Simulation summary

Calculations on the indium gallium aluminum arsenide InGa2AlAs4 [R3m] with GGA-PBEsol yield a computed VBM–CBM gap of 0.20 eV. With r²SCAN, we obtain for TaVSe5 [Pm] (remark: doubtful: it includes the strain energy of another functional's geometry) a ΔHf of -0.40 eV atom⁻¹. Calculations on RuCoAl2 [P4/mmm] (at 3 GPa) with r²SCAN yield a density of states N(E) averaged over approximately EF ± 0.2 eV of 0.430 states/eV per atom and a Fermi-surface average of vF of 4.973 10⁵ m/s. Calculations on AlPS4 [I-4] with PET-OMAD-S (machine-learned potential) yield a ΔHf of -0.58 eV atom⁻¹. With PBE+D3(BJ), we obtain for the lithium gold phosphide Li2AuP [Cmcm] (remark: doubtful: the cell is unstable against strain in DFT) a modulus of rigidity (Hill average) of 19.90 GPa, a Young's modulus (Voigt–Reuss–Hill average) of 52.42 GPa, a Poisson's ratio (Voigt–Reuss–Hill average) of 0.317, an isotropic aggregate VP of 3.395 km s⁻¹, an isotropic aggregate VS of 1.758 km s⁻¹ and an elastic-constant Debye temperature TD of 234.6 K. With GLLB-SC, we obtain for InSbSe2Te [R3m] (-2% biaxial strain in the (0001) plane) a computed minimum direct band gap of 0.424 eV. Calculations on intermetallic Hf2NiCu [Amm2] with GGA-PBE (remark: doubtful: it includes the strain energy of another functional's geometry) yield a ΔHf of -0.28 eV atom⁻¹. Calculations on K2BaMgP2O8 [P-3m1] with SevenNet-0+D3(BJ) (machine-learned potential) yield a bulk modulus K of 81 GPa.